Computed values

rhombohedral NiSi3(0001) surface [#166], spin polarization neglected by r2SCAN → vacuum work function 5.42 eV
monoclinic Y8HfN8F2 [#12] by r²SCAN+rVV10 → crystallographic density D_x 6.51 g/cm^3, formation energy ΔE_cp relative to the most competing phases 13 meV/atom, atomization energy per atom 6.65 eV/atom, Fermi-level density of states 0.14 per eV per atom